compound; system; theory; remark; result
Zn interstitial near the interface of noncrystalline SiO2 on noncrystalline InGaZnO4 (model 2); 0.0 Å into the amorphous InGaZnO4 from interface 1, bonded to 4 O at charge +2, Fermi level at the VBM of amorphous InGaZnO4, against hcp Zn; r²SCAN; "one site in one model; includes a wider rearrangement of the stack; the defect moves or rebonds away from this site; not converged with the cell's size; not checked against measurements"; defect formation energy in charge state +2 -3.07 eV
SiHCl2 adsorbate on tetragonal MoSi2(112) (Si termination) precovered with C6H6 at 1.8 nm⁻²; slab cell with a surface area of 1.65 nm²; rev-vdW-DF2; this method missed its lab check on clean surfaces; ΔE_form with HCl, SiH4 and H2 gases as the energy reference -2.60 eV
Ta(ads) on TaSi2(10-12) (Si termination, Cl precoverage 3.9 nm⁻²); slab cell with a surface area of 1.53 nm²; r2SCAN+rVV10//rev-vdW-DF2; "the same calculation in rev-vdW-DF2 missed its lab check on clean surfaces; an adsorbed state may be short-lived"; "formation energy referenced to solid Ta 1.24 eV; ΔΔE_ads vs. clean surface (positive = weaker binding) 0.37 eV"
adsorbed Rh(cyclo[CH2CHCHCHCHCH])(EtCp) on the Rh(100) slab; -; RPBE//rev-vdW-DF2; "the same calculation in rev-vdW-DF2 missed its lab check; an adsorbate's ring lies on the surface, and has nearly left its metal; some starts fell apart, so it may be short-lived"; energy of formation from Rh(s), CH4(g) and H2(g) 14.03 eV